{"formula": "ZrGeO4(010) surface", "sg": "Cmmm, orthorhombic", "case": "thickness t = 13.5 Å", "xc": "SevenNet-0+D3(BJ) (machine-learned potential)", "surface energy [J/m²]": 1.23}
{"formula": "NaAgClBr(11-20) surface", "sg": "R3m, rhombohedral", "case": "thickness t = 8.1 Å", "xc": "DFT-LDA", "remark": "doubtful: it includes the strain energy of another functional's geometry", "surface energy [J/m²]": 0.41}
{"formula": "InGa2Al2Sb5(11-20) surface", "sg": "R3m, rhombohedral", "case": "thickness t = 6.7 Å", "xc": "DFT (PBE)", "surface energy [J/m²]": 0.46}
{"formula": "Fe5Co(010) surface", "sg": "Cmmm, orthorhombic", "case": "thickness t = 8.0 Å", "xc": "DFT (PBE)", "surface energy [J/m²]": 2.41}
{"formula": "cubic CdS(110) surface", "sg": "F-43m, cubic", "case": "thickness t = 12.5 Å", "xc": "DFT-LDA", "remark": "doubtful: it includes the strain energy of another functional's geometry", "surface energy [J/m²]": 0.53}
{"formula": "LaNi2B2C(100) surface", "sg": "I4/mmm, tetragonal", "case": "thickness t = 7.5 Å", "xc": "DFT (PBEsol)", "surface energy [J/m²]": 1.91}
{"formula": "ZnTe(110) surface", "sg": "F-43m, cubic", "case": "thickness t = 19.7 Å", "xc": "bond-order (force field)", "surface energy [J/m²]": 0.74, "experiment": "surface energy 0.56 J/m² ((110) face, fracture energy, fracture experiments)"}
{"formula": "Mg3ZnO4(11-20) surface", "sg": "R-3m, rhombohedral", "case": "thickness t = 6.0 Å", "xc": "DFT (PBEsol)", "surface energy [J/m²]": 2.05}
{"formula": "2H-ZnS(10-10) surface", "case": "thickness t = 13.1 Å", "xc": "PET-OMAD-S+D3(BJ) (machine-learned potential)", "surface energy [J/m²]": 0.75}
{"formula": "antifluorite K2Se", "sg": "Fm-3m", "case": "(111) surface, 17.2 Å film", "xc": "PET-OMat-S (machine-learned potential)", "surface energy [J/m²]": 0.16}
{"formula": "FeB-type TiSi(100) surface", "case": "thickness t = 9.8 Å", "xc": "DFT (PBEsol)", "remark": "doubtful: it includes the strain energy of another functional's geometry", "surface energy [J/m²]": 2.55}
{"formula": "YSc3InN5(110) surface", "sg": "I4mm, tetragonal", "case": "thickness t = 4.6 Å", "xc": "r2SCAN meta-GGA", "surface energy [J/m²]": 1.10}
{"formula": "HfTiSi4(010) surface", "sg": "Amm2, orthorhombic", "case": "thickness t = 5.4 Å", "xc": "vdW-DF-C09", "remark": "doubtful: it includes the strain energy of another functional's geometry", "surface energy [J/m²]": 2.47}
{"formula": "FeCoPt(100) surface", "sg": "Imm2, orthorhombic", "case": "thickness t = 5.3 Å", "xc": "EAM (force field)", "surface energy [J/m²]": 2.66}
{"formula": "α-MnTe", "sg": "P63/mmc", "case": "(11-20) surface, 6.3 Å film", "xc": "SevenNet-l3i5 (machine-learned potential)", "remark": "not the ground state", "surface energy [J/m²]": 0.52}
{"formula": "SnSSe(110) surface", "sg": "I4_1md, tetragonal", "case": "thickness t = 5.3 Å", "xc": "PET-OMat-S (machine-learned potential)", "surface energy [J/m²]": 0.22}
{"formula": "In2PBi(11-20) surface", "sg": "R3m, rhombohedral", "case": "thickness t = 6.6 Å", "xc": "DFT (PBE)", "surface energy [J/m²]": 0.34}
{"formula": "InAlSb2", "sg": "P3m1", "case": "(11-20) surface, 4.5 Å film", "xc": "rSCAN", "remark": "doubtful: it includes the strain energy of another functional's geometry", "surface energy [J/m²]": 0.40}
{"formula": "Cr2PAs(100) surface", "sg": "Pmn2_1, orthorhombic", "case": "thickness t = 7.8 Å", "xc": "PW91", "remark": "doubtful: it includes the strain energy of another functional's geometry", "surface energy [J/m²]": 1.79}
{"formula": "ZnO(110) surface", "sg": "F-43m, cubic", "case": "thickness t = 11.3 Å", "xc": "MACE-MPA-0 (machine-learned potential)", "surface energy [J/m²]": 0.94}
{"formula": "WMo6(11-20) surface", "sg": "R-3, rhombohedral", "case": "thickness t = 17.6 Å", "xc": "r2SCAN meta-GGA", "remark": "doubtful: it includes the strain energy of another functional's geometry", "surface energy [J/m²]": 3.21}
{"formula": "GeTe(100) surface", "sg": "Pnma, orthorhombic", "case": "thickness t = 18.0 Å", "xc": "DFT (PBE)", "surface energy [J/m²]": 0.09}
{"formula": "WMoN2(11-20) surface", "sg": "P3m1, trigonal", "case": "thickness t = 5.8 Å", "xc": "DFT (PBEsol)", "surface energy [J/m²]": 1.58}
{"formula": "Ni2AuAg", "sg": "C2/m", "case": "(010) surface, 8.3 Å film", "xc": "PET-OMat-S (machine-learned potential)", "surface energy [J/m²]": 1.21}